[r2SCAN with HSE06 band edges] zincblende AlP, P-site As, in the growth that favours it most, with chemical potentials relative to the elements of 0 eV for As and -0.24 eV for P (remark: not checked against measurements): formation energy with Fermi level at valence band top (charge 0) = 0.05 eV, formation energy with Fermi level in mid gap = 0.05 eV
[r2SCAN+rVV10 with HSE06 band edges] alpha-GeSe [Pnma], interstitial Al, in the growth that favours it most, with chemical potentials relative to the elements of -1.81 eV for Al (remark: a lower state may be missing; not checked against measurements): formation energy with Fermi level at valence band top (charge +3) = 0.92 eV, formation energy with Fermi level at valence band top (charge +2) = 1.76 eV, formation energy with Fermi level at valence band top (charge +1) = 1.87 eV, formation energy with Fermi level in mid gap = 2.55 eV
[r2SCAN+rVV10 with HSE06 band edges] 2H-WS2 [P63/mmc], Fe on W's site, in the growth that favours it most, with chemical potentials relative to the elements of -0.44 eV for Fe and -1.48 eV for W (remark: not checked against measurements): formation energy with Fermi level at valence band top (charge +1) = 2.21 eV, formation energy with Fermi level at valence band top (charge 0) = 2.31 eV, formation energy with Fermi level at valence band top (charge -1) = 3.00 eV, formation energy with Fermi level at valence band top (charge -2) = 4.36 eV, formation energy with Fermi level at valence band top (charge -3) = 5.90 eV, formation energy with Fermi level in mid gap = 2.21 eV
[r2SCAN with HSE06 band edges] Ga1 In1 O4 Zn1 [R3m, rhombohedral], Zn-site Ta, in the growth that favours it most, with chemical potentials relative to the elements of -3.48 eV for Ta and -0.21 eV for Zn (remark: an unsure finite-size correction; not checked against measurements): formation energy with Fermi level at valence band top (charge +3) = -7.03 eV, formation energy with Fermi level in mid gap = -2.49 eV
[r2SCAN with HSE06 band edges] HfSiO4 [I41/amd], interstitial P, in the growth that favours it most, with chemical potentials relative to the elements of 0 eV for P (remark: a lower state may be missing; not checked against measurements): formation energy with Fermi level at valence band top (charge +2) = -0.22 eV, formation energy with Fermi level at valence band top (charge +1) = 3.22 eV, formation energy with Fermi level at valence band top (charge 0) = 7.67 eV, formation energy with Fermi level at valence band top (charge -1) = 11.74 eV, formation energy with Fermi level at valence band top (charge -2) = 17.36 eV, formation energy with Fermi level at valence band top (charge -3) = 22.09 eV
[r2SCAN with HSE06 band edges] ordered Sc0.125Al0.875N [Cm, monoclinic], Sc-site Zn, an ordered alloy, in the growth that favours it most, with chemical potentials relative to the elements of 0 eV for Zn and -3.33 eV for Sc (remark: the host itself is unstable; the chemical potentials are unsure; not checked against measurements): formation energy with Fermi level at valence band top (charge +2) = 1.67 eV, formation energy with Fermi level at valence band top (charge -1) = 2.68 eV, formation energy with Fermi level at valence band top (charge -2) = 8.64 eV, formation energy with Fermi level in mid gap = 0.00 eV
[HSE06 hybrid DFT] As2 Se3 [C2/m, monoclinic], W interstitial, with the pure elements as reservoirs (remark: a lower state may be missing; an unsure finite-size correction; a hybrid suits this metal reservoir poorly; not checked against measurements): formation energy with Fermi level at valence band top (charge +5) = -0.73 eV
[r2SCAN+rVV10 with HSE06 band edges] 1T-HfS2 [P-3m1], interstitial Li, in the growth that favours it most, with chemical potentials relative to the elements of -1.66 eV for Li (remark: a lower state may be missing; not checked against measurements): formation energy with Fermi level at valence band top (charge +1) = -1.65 eV, formation energy with Fermi level in mid gap = -0.72 eV
[r2SCAN with HSE06 band edges + a polaron self-interaction correction] LiNbO3-type LiTaO3, O-site H, in the growth that favours it most, with chemical potentials relative to the elements of -0.71 eV for H and -4.41 eV for O (remark: not checked against measurements): formation energy with Fermi level at valence band top (charge 0) = 1.83 eV
[r2SCAN+rVV10 with HSE06 band edges] α-GeTe [R3m, rhombohedral], Te-site F, in the growth that favours it most, with chemical potentials relative to the elements of -3.34 eV for F and -0.08 eV for Te (remark: not checked against measurements): formation energy with Fermi level at valence band top (charge +1) = 1.29 eV, formation energy with Fermi level at valence band top (charge 0) = 1.98 eV, formation energy with Fermi level at valence band top (charge -1) = 2.33 eV, formation energy with Fermi level in mid gap = 1.65 eV
[r2SCAN with HSE06 band edges] rutile TiO2, C interstitial, in the growth that favours it most, with chemical potentials relative to the elements of 0 eV for C (remark: a lower state may be missing; not checked against measurements): formation energy with Fermi level at valence band top (charge +4) = -7.69 eV, formation energy with Fermi level in mid gap = -0.93 eV
[r2SCAN with HSE06 band edges + a hydrogenic model with r2SCAN's band mass] cubic GaAs, Ga-site Zn, in the growth that favours it most, with chemical potentials relative to the elements of -0.22 eV for Zn and -0.68 eV for Ga (remark: not checked against measurements): formation energy with Fermi level at valence band top (charge 0) = 0.51 eV
[r2SCAN with HSE06 band edges] YAG (Y3Al5O12) [Ia-3d, cubic], Y-site P, in the growth that favours it most, with chemical potentials relative to the elements of 0 eV for P and -4.25 eV for Y (remark: not checked against measurements): formation energy with Fermi level at valence band top (charge +2) = -1.18 eV, formation energy with Fermi level at valence band top (charge +1) = 2.06 eV, formation energy with Fermi level at valence band top (charge 0) = 4.37 eV, formation energy with Fermi level in mid gap = 4.37 eV
[r2SCAN with HSE06 band edges] monoclinic HfO2 [P2_1/c, monoclinic], Ni interstitial, in the growth that favours it most, with chemical potentials relative to the elements of 0 eV for Ni (remark: a lower state may be missing; an unsure finite-size correction; not checked against measurements): formation energy with Fermi level at valence band top (charge +4) = -3.37 eV
[HSE06 hybrid DFT] Mg1 O1 [Fm-3m, cubic], Mg-site Au, with the pure elements as reservoirs (remark: not checked against measurements): formation energy with Fermi level at valence band top (charge -1) = 11.77 eV
[r2SCAN with HSE06 band edges] C [Fd-3m, cubic], substitutional Ba impurity, in the growth that favours it most, with chemical potentials relative to the elements of -1 eV for Ba and 0.12 eV for C (remark: not converged with the cell's size; an unsure finite-size correction; not checked against measurements): formation energy with Fermi level at valence band top (charge +3) = 22.70 eV, formation energy with Fermi level at valence band top (charge +2) = 22.11 eV